At the DD-RSH-CAM level, copper at the indium position (CuIn) in rh-indium sesquioxide (6.25% Cu) shows a computed widest gap near the Fermi level of 3.974 eV, a computed gap between filled and empty levels of 3.974 eV, a net spin moment of the cell of 2 μB and a largest spin moment on one atom of 1.375 μB. When undoped In2O3 (corundum type, R-3c) is measured, the band gap is 3.0 eV (approximate).